Computed values

aqueous-phase [In(C6H6O7)(H2O)4]+ (pentagonal bipyramidal, singlet, ligand bound by 1 alcohol OH and 2 carboxyl O, protonated at carboxyl O and coordinated alcohol O; ligand, in any protonation state: citrate) was studied in B3LYP-D4/C-PCM with no outer waters, where its d_min(In–O_carboxyl) equals 2.117 Å, its d_max(In–O_carboxyl) equals 2.200 Å, its bond length from In to the ligand's alcohol OH equals 2.355 Å, its length of the shortest In–OH₂ bond equals 2.218 Å and its longest In–water bond distance equals 2.299 Å.